Relaxed structures from a DFT study of interstitial As at the 90° Shockley partial in Si (Fd-3m)

They can include metastable forms and reference structures, such as a clean host or a free molecule. Learned potentials proposed many of the starting structures, and made any amorphous part.

The defect in the dipole's cell (AsSi576, charge +3), relaxed in r2SCAN:
577
Lattice="18.8602 -18.9094 0.0129 21.0645 18.9094 -0.0214 0 0 15.3992" pbc="T T T"
Si 19.65 -16.148 0.02
Si 21.84 -15.348 0.021
Si 21.739 -12.989 0.012
Si 17.292 -12.204 0.008
Si 23.925 -12.162 0.008
Si 10.548 -9.867 0.006
Si 17.257 -9.838 0.008
Si 23.895 -9.819 0.003
Si 19.482 -9.056 0.006
Si 19.509 -6.694 0.008
Si 8.264 -5.889 0.009
Si 15.065 -5.9 0.004
Si 21.735 -5.906 0.002
Si 34.813 -3.625 0.029
Si 8.189 -3.515 0.001
Si 15.162 -3.533 0.005
Si 21.833 -3.546 0.001
Si 3.695 -2.76 0.023
Si 17.433 -2.757 0.005
Si 17.729 -0.406 0.014
Si 24.366 -0.404 0.034
Si 36.741 -0.403 0.005
Si 1.118 0.401 0.041
Si 19.966 0.399 0.002
Si 26.646 0.359 0.03
Si 34.522 0.361 -0.009
Si 20.253 2.75 0.005
Si 27.002 2.708 0.03
Si 7.343 2.788 0.003
Si 13.743 2.894 0.016
Si 29.322 3.44 0.014
Si 22.502 3.545 0.008
Si 15.949 3.607 0.004
Si 29.358 5.834 0.012
Si 16.015 5.944 0
Si 22.617 5.905 0.002
Si 31.608 6.641 -0.009
Si 18.226 6.711 -0.003
Si 24.861 6.676 0.01
Si 24.896 9.044 0.003
Si 18.252 9.057 -0.004
Si 13.847 9.833 -0.003
Si 20.461 9.849 -0.006
Si 27.132 9.822 0.008
Si 13.831 12.171 0.003
Si 20.431 12.206 -0.006
Si 27.109 12.199 -0.001
Si 16.028 12.948 0.003
Si 22.642 12.993 -0.004
Si 22.549 15.353 -0.002
Si 18.116 16.142 -0.002
Si 3.373 -0.399 0.089
Si 7.637 0.426 0.076
Si 13.344 0.612 0.266
Si 11.133 0.616 1.26
Si 31.394 0.416 1.56
Si 11.719 -3.431 1.808
Si 10.576 2.867 1.761
Si 16.327 -16.136 1.933
Si 18.532 -15.343 1.941
Si 18.419 -12.987 1.935
Si 25.026 -12.955 1.921
Si 13.952 -12.201 1.932
Si 20.627 -12.206 1.934
Si 20.582 -9.852 1.931
Si 13.915 -9.827 1.925
Si 27.187 -9.809 1.897
Si 22.788 -9.066 1.93
Si 29.407 -9.078 1.909
Si 9.433 -9.049 1.936
Si 16.148 -9.043 1.937
Si 29.399 -6.752 1.909
Si 16.17 -6.674 1.94
Si 22.799 -6.723 1.928
Si 9.438 -6.644 1.928
Si 25.008 -5.969 1.912
Si 18.412 -5.902 1.936
Si 31.583 -5.946 1.937
Si 11.688 -5.831 1.868
Si 25.042 -3.638 1.911
Si 31.567 -3.598 1.925
Si 18.511 -3.54 1.941
Si 27.244 -2.941 1.913
Si 20.758 -2.752 1.932
Si 33.728 -2.783 1.945
Si 14.053 -2.705 1.91
Si 20.997 -0.397 1.942
Si 23.243 0.403 1.925
Si 37.767 0.421 1.932
Si 23.597 2.748 1.933
Si 30.66 2.683 1.86
Si 4.083 2.762 1.937
Si 16.962 2.754 1.932
Si 19.186 3.546 1.931
Si 25.889 3.502 1.946
Si 32.889 3.526 1.905
Si 6.236 3.61 1.906
Si 12.71 3.731 1.918
Si 19.296 5.903 1.924
Si 25.983 5.875 1.933
Si 32.793 5.894 1.911
Si 12.732 6.039 1.922
Si 28.25 6.619 1.945
Si 14.946 6.746 1.921
Si 21.52 6.697 1.924
Si 8.346 6.775 1.857
Si 28.271 9.022 1.931
Si 14.952 9.077 1.921
Si 21.559 9.058 1.922
Si 17.158 9.842 1.921
Si 23.784 9.844 1.924
Si 17.13 12.183 1.923
Si 23.764 12.21 1.924
Si 19.321 12.993 1.918
Si 25.988 13.005 1.924
Si 19.227 15.346 1.917
Si 21.416 16.147 1.919
Si 21.124 18.51 1.934
Si 4.843 -3.537 1.952
Si 7.067 -2.709 1.959
Si 27.51 -0.64 1.982
Si 14.523 -0.376 2.011
Si 33.547 -0.421 1.96
Si 4.498 0.415 2.008
Si 16.738 0.399 1.963
Si 6.804 -0.342 2.112
Si 29.719 -0.558 2.744
Si 11.232 -0.345 3.465
Si 9.472 3.686 3.696
Si 26.084 -9.076 3.832
Si 12.779 -9.034 3.845
Si 26.076 -6.75 3.843
Si 12.79 -6.636 3.825
Si 28.295 -6.051 3.843
Si 28.262 -3.748 3.844
Si 24.049 -2.775 3.847
Si 30.369 -2.805 3.833
Si 10.662 -2.653 3.756
Si 24.263 -0.419 3.85
Si 26.495 0.321 3.846
Si 27.023 2.645 3.847
Si 13.681 2.782 3.824
Si 34.059 2.773 3.847
Si 29.412 3.278 3.845
Si 15.896 3.554 3.849
Si 36.272 3.575 3.847
Si 29.395 5.736 3.844
Si 15.991 5.907 3.843
Si 22.624 5.91 3.847
Si 9.449 6.013 3.761
Si 31.623 6.631 3.841
Si 18.206 6.687 3.846
Si 24.87 6.689 3.846
Si 11.643 6.78 3.841
Si 18.241 9.039 3.841
Si 11.639 9.102 3.839
Si 24.913 9.064 3.845
Si 20.449 9.84 3.844
Si 13.849 9.853 3.838
Si 27.154 9.856 3.843
Si 13.834 12.189 3.835
Si 20.423 12.199 3.842
Si 27.153 12.249 3.843
Si 16.028 12.977 3.837
Si 22.631 12.987 3.845
Si 22.53 15.347 3.845
Si 18.135 16.155 3.844
Si 19.649 -16.142 3.872
Si 21.84 -15.344 3.873
Si 15.093 -12.976 3.861
Si 21.732 -12.992 3.862
Si 17.311 -12.196 3.865
Si 23.927 -12.199 3.856
Si 10.549 -9.874 3.858
Si 23.882 -9.855 3.853
Si 17.267 -9.833 3.861
Si 19.489 -9.057 3.859
Si 19.512 -6.697 3.859
Si 15.05 -5.873 3.865
Si 21.734 -5.912 3.855
Si 8.328 -5.809 3.862
Si 21.827 -3.555 3.857
Si 34.829 -3.586 3.851
Si 15.12 -3.497 3.873
Si 8.316 -3.394 3.856
Si 3.669 -2.764 3.866
Si 17.411 -2.747 3.87
Si 3.354 -0.402 3.879
Si 17.696 -0.395 3.932
Si 36.75 -0.389 3.865
Si 1.127 0.411 3.867
Si 13.427 0.424 3.904
Si 19.954 0.398 3.892
Si 34.539 0.445 3.856
Si 20.257 2.749 3.857
Si 7.298 2.894 3.859
Si 22.504 3.546 3.851
Si 7.707 0.604 4.128
Si 29.702 -0.512 4.972
Si 9.909 0.606 5.127
Si 10.448 2.852 5.628
Si 31.579 -5.934 5.748
Si 11.708 -3.44 5.741
Si 27.494 -0.634 5.723
Si 33.54 -0.421 5.741
Si 25.892 3.502 5.749
Si 28.25 6.618 5.744
Si 8.358 6.75 5.711
Si 16.329 -16.138 5.807
Si 18.535 -15.347 5.805
Si 18.421 -12.988 5.796
Si 25.021 -12.944 5.797
Si 13.95 -12.202 5.785
Si 20.629 -12.208 5.793
Si 20.582 -9.852 5.788
Si 13.915 -9.828 5.772
Si 27.192 -9.826 5.753
Si 9.432 -9.054 5.782
Si 22.789 -9.068 5.78
Si 29.402 -9.064 5.778
Si 16.149 -9.048 5.784
Si 9.435 -6.653 5.784
Si 16.174 -6.681 5.782
Si 22.798 -6.723 5.783
Si 29.395 -6.742 5.781
Si 25.006 -5.963 5.773
Si 18.416 -5.909 5.784
Si 11.681 -5.837 5.764
Si 25.042 -3.632 5.785
Si 31.558 -3.582 5.759
Si 4.826 -3.549 5.781
Si 18.519 -3.549 5.786
Si 27.248 -2.941 5.778
Si 20.765 -2.756 5.786
Si 33.724 -2.781 5.752
Si 7.038 -2.71 5.773
Si 14.013 -2.699 5.821
Si 21.037 -0.403 5.8
Si 4.327 0.407 5.837
Si 23.269 0.401 5.789
Si 37.797 0.422 5.792
Si 16.944 2.748 5.779
Si 23.603 2.747 5.767
Si 30.656 2.684 5.836
Si 4.08 2.772 5.789
Si 19.175 3.538 5.774
Si 32.888 3.525 5.787
Si 6.241 3.628 5.804
Si 12.659 3.588 5.751
Si 12.702 5.935 5.753
Si 19.293 5.898 5.769
Si 25.984 5.875 5.759
Si 32.79 5.894 5.773
Si 14.913 6.705 5.761
Si 21.517 6.692 5.767
Si 14.936 9.048 5.753
Si 28.27 9.02 5.754
Si 21.558 9.054 5.766
Si 17.146 9.827 5.759
Si 23.782 9.838 5.766
Si 17.126 12.174 5.752
Si 23.758 12.204 5.766
Si 19.319 12.989 5.766
Si 25.98 12.996 5.763
Si 19.23 15.346 5.769
Si 21.423 16.148 5.776
Si 21.169 18.518 5.789
Si 6.534 -0.375 5.891
Si 16.571 0.406 5.854
Si 14.254 -0.337 5.952
Si 31.395 0.42 6.157
Si 9.817 -0.377 7.312
Si 10.411 -2.685 7.599
Si 9.469 3.676 7.587
Si 9.441 5.999 7.638
Si 19.65 -16.147 7.736
Si 21.841 -15.349 7.73
Si 15.071 -12.997 7.719
Si 21.738 -12.989 7.72
Si 17.293 -12.205 7.721
Si 23.925 -12.163 7.714
Si 10.548 -9.867 7.712
Si 17.257 -9.838 7.716
Si 23.895 -9.819 7.708
Si 12.783 -9.057 7.699
Si 19.482 -9.056 7.714
Si 26.105 -9.041 7.68
Si 12.811 -6.671 7.677
Si 19.508 -6.694 7.715
Si 26.121 -6.7 7.694
Si 8.264 -5.889 7.706
Si 15.065 -5.9 7.709
Si 21.734 -5.907 7.711
Si 28.337 -5.94 7.704
Si 28.39 -3.599 7.711
Si 34.812 -3.625 7.668
Si 8.189 -3.515 7.7
Si 15.161 -3.533 7.709
Si 21.832 -3.547 7.719
Si 3.695 -2.761 7.726
Si 17.432 -2.757 7.711
Si 24.061 -2.756 7.712
Si 17.728 -0.406 7.72
Si 24.362 -0.405 7.69
Si 36.743 -0.402 7.704
Si 19.965 0.398 7.71
Si 26.641 0.36 7.682
Si 34.523 0.361 7.708
Si 20.254 2.75 7.699
Si 27.001 2.708 7.67
Si 34.023 2.701 7.724
Si 7.343 2.789 7.704
Si 13.743 2.894 7.712
Si 29.321 3.438 7.684
Si 22.503 3.544 7.689
Si 36.234 3.547 7.715
Si 15.95 3.607 7.699
Si 29.358 5.833 7.68
Si 16.015 5.944 7.687
Si 22.618 5.904 7.691
Si 31.608 6.641 7.694
Si 11.646 6.744 7.675
Si 18.226 6.711 7.691
Si 24.863 6.674 7.682
Si 24.897 9.043 7.688
Si 11.64 9.069 7.676
Si 18.252 9.059 7.685
Si 13.846 9.837 7.668
Si 20.461 9.849 7.691
Si 27.132 9.822 7.678
Si 13.829 12.177 7.656
Si 20.431 12.207 7.691
Si 27.109 12.199 7.684
Si 16.029 12.949 7.669
Si 22.643 12.993 7.695
Si 22.547 15.353 7.7
Si 18.115 16.143 7.685
Si 30.599 -2.829 7.756
Si 3.371 -0.4 7.806
Si 1.116 0.401 7.776
Si 7.637 0.426 7.779
Si 13.346 0.612 7.965
Si 31.204 -0.597 8.237
Si 11.135 0.614 8.958
Si 11.718 -3.429 9.508
Si 33.303 -0.609 9.476
Si 10.578 2.864 9.459
Si 18.414 -12.993 9.645
Si 25.025 -12.96 9.624
Si 13.891 -12.264 9.64
Si 20.625 -12.202 9.641
Si 13.888 -9.87 9.631
Si 20.591 -9.843 9.636
Si 27.182 -9.821 9.602
Si 16.126 -9.069 9.641
Si 29.399 -9.098 9.617
Si 9.43 -9.044 9.636
Si 22.801 -9.043 9.634
Si 29.39 -6.777 9.616
Si 16.159 -6.691 9.645
Si 22.828 -6.69 9.633
Si 9.437 -6.64 9.628
Si 31.605 -6.087 9.641
Si 18.403 -5.911 9.641
Si 25.045 -5.907 9.619
Si 11.686 -5.828 9.57
Si 31.64 -3.788 9.61
Si 25.136 -3.555 9.63
Si 18.507 -3.545 9.648
Si 33.771 -2.896 9.625
Si 20.755 -2.751 9.641
Si 27.355 -2.77 9.625
Si 14.052 -2.702 9.612
Si 21.018 -0.397 9.641
Si 27.609 -0.424 9.647
Si 23.277 0.404 9.615
Si 4.086 2.758 9.642
Si 16.966 2.76 9.63
Si 23.594 2.753 9.613
Si 32.725 3.374 9.626
Si 19.193 3.548 9.629
Si 25.872 3.521 9.598
Si 6.238 3.606 9.609
Si 12.712 3.727 9.616
Si 32.717 5.792 9.618
Si 19.298 5.906 9.621
Si 25.973 5.891 9.609
Si 12.735 6.034 9.619
Si 14.949 6.74 9.607
Si 21.525 6.694 9.62
Si 28.228 6.666 9.602
Si 8.344 6.765 9.56
Si 14.956 9.069 9.595
Si 21.56 9.056 9.619
Si 28.259 9.051 9.607
Si 17.16 9.84 9.608
Si 23.788 9.836 9.618
Si 17.13 12.18 9.602
Si 23.764 12.204 9.621
Si 19.32 12.992 9.614
Si 25.989 12.995 9.619
Si 19.216 15.345 9.614
Si 21.409 16.143 9.62
Si 16.312 -16.158 9.66
Si 18.52 -15.352 9.656
Si 4.842 -3.545 9.651
Si 7.066 -2.712 9.659
Si 14.525 -0.373 9.713
Si 4.499 0.412 9.718
Si 16.741 0.404 9.667
Si 37.692 0.393 9.677
Si 30.37 2.672 9.658
Si 21.077 18.501 9.656
Si 6.806 -0.346 9.816
Si 29.813 0.362 9.755
Si 11.234 -0.345 11.164
Si 9.474 3.677 11.396
Si 12.77 -9.039 11.545
Si 26.099 -9.049 11.533
Si 26.109 -6.709 11.543
Si 12.788 -6.638 11.525
Si 28.33 -5.985 11.542
Si 28.342 -3.652 11.544
As 30.582 -2.854 11.547
Si 10.66 -2.652 11.456
Si 24.076 -2.741 11.547
Si 26.548 0.412 11.547
Si 33.928 2.642 11.548
Si 26.947 2.75 11.548
Si 13.685 2.783 11.524
Si 29.241 3.526 11.547
Si 36.17 3.489 11.548
Si 15.899 3.56 11.548
Si 15.991 5.915 11.542
Si 22.627 5.908 11.547
Si 29.326 5.889 11.545
Si 9.45 6.001 11.46
Si 31.594 6.629 11.541
Si 18.208 6.692 11.545
Si 24.874 6.683 11.546
Si 11.644 6.763 11.541
Si 18.238 9.045 11.541
Si 11.64 9.081 11.539
Si 24.912 9.059 11.545
Si 13.867 9.783 11.537
Si 20.45 9.837 11.543
Si 27.151 9.856 11.543
Si 13.871 12.095 11.534
Si 20.418 12.195 11.542
Si 27.151 12.247 11.543
Si 16.043 12.931 11.538
Si 22.63 12.98 11.544
Si 22.523 15.339 11.546
Si 18.133 16.159 11.544
Si 19.655 -16.147 11.573
Si 21.844 -15.342 11.572
Si 15.041 -13.045 11.561
Si 21.738 -12.987 11.562
Si 17.269 -12.233 11.565
Si 23.932 -12.187 11.556
Si 10.545 -9.876 11.558
Si 17.25 -9.863 11.56
Si 23.897 -9.837 11.553
Si 19.476 -9.068 11.559
Si 19.513 -6.704 11.558
Si 15.046 -5.875 11.565
Si 21.738 -5.902 11.555
Si 8.326 -5.809 11.562
Si 34.859 -3.644 11.551
Si 15.118 -3.497 11.573
Si 21.847 -3.545 11.556
Si 8.315 -3.394 11.556
Si 3.665 -2.774 11.567
Si 17.406 -2.743 11.57
Si 30.994 -0.465 11.56
Si 3.343 -0.412 11.58
Si 17.707 -0.392 11.632
Si 24.318 -0.389 11.55
Si 36.537 -0.412 11.566
Si 34.14 0.258 11.557
Si 1.111 0.402 11.569
Si 13.428 0.425 11.603
Si 19.973 0.4 11.593
Si 20.266 2.752 11.557
Si 7.3 2.887 11.56
Si 22.517 3.544 11.551
Si 7.713 0.599 11.828
Si 9.914 0.604 12.828
Si 10.45 2.85 13.329
Si 27.187 -9.839 13.448
Si 31.602 -6.085 13.448
Si 11.708 -3.438 13.44
Si 29.803 0.363 13.357
Si 37.72 0.392 13.447
Si 30.367 2.672 13.439
Si 8.355 6.74 13.407
Si 16.316 -16.16 13.48
Si 18.522 -15.355 13.491
Si 18.417 -12.995 13.487
Si 25.021 -12.949 13.493
Si 13.89 -12.264 13.477
Si 20.627 -12.203 13.486
Si 13.888 -9.87 13.466
Si 20.592 -9.843 13.483
Si 16.127 -9.073 13.479
Si 29.392 -9.085 13.469
Si 9.429 -9.049 13.482
Si 22.802 -9.044 13.475
Si 29.386 -6.769 13.472
Si 16.164 -6.699 13.477
Si 22.828 -6.69 13.477
Si 9.434 -6.649 13.483
Si 18.408 -5.916 13.479
Si 25.043 -5.901 13.466
Si 11.679 -5.835 13.462
Si 31.639 -3.788 13.482
Si 4.826 -3.556 13.482
Si 18.516 -3.553 13.478
Si 25.135 -3.551 13.465
Si 33.768 -2.892 13.474
Si 20.764 -2.753 13.476
Si 27.356 -2.772 13.467
Si 7.036 -2.713 13.472
Si 14.012 -2.697 13.52
Si 21.061 -0.402 13.501
Si 27.6 -0.424 13.454
Si 4.332 0.405 13.527
Si 23.305 0.403 13.5
Si 4.083 2.769 13.485
Si 16.947 2.754 13.479
Si 23.599 2.754 13.488
Si 32.723 3.375 13.467
Si 19.181 3.541 13.475
Si 25.876 3.523 13.499
Si 6.242 3.625 13.501
Si 12.661 3.584 13.452
Si 32.716 5.793 13.466
Si 12.704 5.929 13.456
Si 19.294 5.901 13.471
Si 25.974 5.892 13.485
Si 14.917 6.696 13.472
Si 21.521 6.69 13.471
Si 28.228 6.666 13.488
Si 14.941 9.036 13.477
Si 28.258 9.049 13.478
Si 21.557 9.052 13.468
Si 17.148 9.823 13.471
Si 23.784 9.832 13.47
Si 17.126 12.169 13.474
Si 23.757 12.198 13.468
Si 19.317 12.987 13.469
Si 25.98 12.988 13.467
Si 19.221 15.343 13.472
Si 21.415 16.143 13.476
Si 21.121 18.507 13.471
Si 33.29 -0.608 13.626
Si 6.537 -0.379 13.587
Si 16.573 0.411 13.55
Si 14.256 -0.335 13.65
Si 31.198 -0.595 14.874
Si 9.818 -0.378 15.012
Si 30.598 -2.832 15.336
Si 10.411 -2.685 15.299
Si 9.468 3.676 15.286
Si 9.441 5.999 15.337
Si 15.071 -12.997 15.4
Si 12.783 -9.056 15.391
Si 26.104 -9.041 15.371
Si 12.812 -6.671 15.37
Si 26.12 -6.701 15.383
Si 28.336 -5.942 15.386
Si 28.389 -3.601 15.383
Si 24.063 -2.754 15.389
Si 34.024 2.702 15.369
Si 36.234 3.548 15.377
Si 11.646 6.744 15.373
Si 11.64 9.068 15.374
